Calculated properties

Task: estimate the SCAN result for BaSr2Nb3O9 (barium strontium niobium oxide) (space group P4/mmm) (remark: doubtful).
Answer: electronic density of states near the Fermi level (within about 0.4 eV) 0.241 states/eV per atom

Task: estimate the DFT-PBE result for In2AsSb (space group P3m1) (same cell size and shape as Ga2AsSb).
Answer: average nearest-neighbor distance 2.557 Å and average of the 4 shortest interatomic distances from the In site 2.597 Å

Task: estimate the DFT (r2SCAN) result for MgCdZnO3 (magnesium cadmium zinc oxide) (space group P3m1).
Answer: calculated smallest valence-to-conduction band gap at the same k-point 0.978 eV

Task: estimate the PET-MAD-S 1.6 (machine-learned potential) result for Al2PAs (space group C2).
Answer: heat of formation -0.67 eV/atom

Task: estimate the HSEsol result for Y2HfTiO7 (yttrium hafnium titanium oxide) (space group C2/m) (C2/m ordered phase, 0% dissimilar pairs) (remark: doubtful: it includes the strain energy of another functional's geometry).
Answer: total-energy difference E − E(ordered Cm) 11.27 meV atom⁻¹

Q: What does MACE-MPA-0 (machine-learned potential) give for LuPb2TaO6 (lutetium lead tantalum oxide) (space group R3)?
A: The volume is 15.6 Å³/atom.

Q: What does DFT-PBE give for RbAgI2 (space group P-3m1)?
A: The average electron effective mass is 0.26 mₑ.

Task: estimate the PET-MAD-S 1.6 (machine-learned potential) result for Cs2Pb2Cl3Br3 (space group P-4m2) ((001) in-plane biaxial strain of +1%).
Answer: energy relative to the unstrained structure 1.446 meV atom⁻¹ and mean in-plane stress σ_∥ (positive = tensile) 0.529 GPa

Task: estimate the DFT-PBE result for SnRuAs2 (tin ruthenium arsenide) (space group R3m) (under 0.5 GPa).
Answer: volume 24.6 Å³/atom

Q: What does DFT-PBEsol give for Ti2PdNiSi4 (titanium palladium nickel silicide) (space group Pm) (under 3 GPa)?
A: The electronic density of states near the Fermi level (within about 0.2 eV) is 0.441 states/eV per atom.

Q: What does DFT-PBEsol give for Zr4C3N (space group R-3m) ((0001) in-plane biaxial strain of -2.25%)?
A: The volume is 12.1 Å³/atom.

Q: What does DFT (r2SCAN) give for Y3Mn2Sb3O14 (space group R-3m)?
A: The maximum spin magnetic moment on a single atom is 4.570 Bohr magnetons.